Computed values

BaBe2(PO4)2 [P-3] by r²SCAN -> calculated minimum direct energy gap 6.15 eV
Na4EuSi2Te6 [C2/m] by GGA-PBE -> net spin moment 0.5 μ_B/atom